| Crystal | Functional | Reacting Ta-Cl bond length in reactant 1 [Å] | Mayer bond order of the reacting Ta-Cl bond in the first reactant | net charge on the Ta atom in reactant 1 by Hirshfeld partitioning [e] | Length of the reacting H–N bond in the second reactant [Å] | Mayer bond order of the second reactant's reacting hydrogen–nitrogen bond |
|---|---|---|---|---|---|---|
| reaction of Ta(NH<sub>2</sub>)<sub>2</sub>Cl<sub>3</sub> with NH<sub>3</sub> to form Ta(NH<sub>2</sub>)<sub>3</sub>Cl<sub>2</sub> and HCl in the gas phase | ωB97X-D3(BJ) | 2.33 | 1.06 | 0.67 | 1.01 | 1.00 |